NbN(100) (Fm-3m) deposited on ThO2(110) (Fm-3m) by r2SCAN+rVV10 (remark: this method failed a lab check: work of separation) -> work of separation 1.21 J/m^2
P63/mmc MoSe2(0001) on Fm-3m CeO2(111) by r2SCAN+rVV10 -> work of separation 0.372 J/m^2, minimum distance across the interface d_min 3.07 angstrom, interface dipole -0.0156 eV
Fm-3m ZrO2(110) on Fm-3m MgS(100), fit 2 by r2SCAN+rVV10 -> work of separation 0.767 J/m^2, minimum distance across the interface d_min 2.00 angstrom, interface dipole -0.805 eV
In(101) (I4/mmm) deposited on Sn(100) (I4_1/amd), coincidence cell 3 by r2SCAN+rVV10 -> work of separation 1.06 J/m^2, minimum distance across the interface d_min 3.01 angstrom, Φ(In) − Φ(Sn) -0.0524 eV
Fm-3m TaN(100) on P3121 Te(10-10) by r2SCAN+rVV10 (remark: this method failed a lab check: work of separation) -> work of separation 1.90 J/m^2
I4/mcm Co2B(110) on P63/mmc Sr(10-10) by r2SCAN+rVV10 -> work of separation 2.97 J/m^2, minimum distance across the interface d_min 3.07 angstrom, Φ(Co2B) − Φ(Sr) 2.11 eV
Pmc21 AlGaN2(100) [wurtzite (11-20)] on I41/a CaMoO4(001) by r2SCAN+rVV10 -> work of separation 2.27 J/m^2, minimum distance across the interface d_min 1.83 angstrom, interface dipole 0.132 eV
Y(0001) on Al-ended Ti2AlC(0001) (211 MAX structure) by r2SCAN+rVV10 -> work of separation 2.66 J/m^2, work of adhesion (capped at twice the metal surface energy) 2.42 J/m^2, wetting angle θ 0 degrees, interfacial distance 2.46 angstrom